Calculated properties

MS1 run on Li2CdCl2Br2 in Cmmm, no. 65 finished: E_form = -1.45 eV atom⁻¹
r2SCAN meta-GGA run on PtIrGe2 in Pmc2_1, no. 26 finished: density = 13.87 g/cm³, average nearest-neighbor distance = 2.467 Å, a = 3.679 Å, unit-cell parameter b = 6.227 Å, length of lattice vector c = 5.568 Å, mean bond length between the Pt site and its 6 nearest neighbours = 2.597 Å
MACE-MPA-0 (machine-learned potential) run on Sr2AgCu in R3m, no. 160 finished: shear modulus (VRH average) = 9.82 GPa, modulus of elasticity (Hill average) = 25.17 GPa, elastic stiffness c11 = 39.36 GPa, elastic stiffness c12 = 17.32 GPa, elastic stiffness c13 = 8.97 GPa, elastic stiffness c33 = 28.27 GPa
HSE06 hybrid DFT run on Fr5CuO2Po in P4/mmm finished: calculated min. direct gap = 1.314 eV